When monostrontium ruthenate (#63) is calculated with PBE, the electronic density of states near the Fermi level (within about 0.4 eV) is 0.688 states/eV per atom.
We ran PBE on the tantalum tungsten molybdenum phosphide TaWMo<sub>5</sub>P<sub>7</sub> (#156) and found that its electronic density of states near the Fermi level (within about 0.4 eV) is 0.400 states/eV per atom.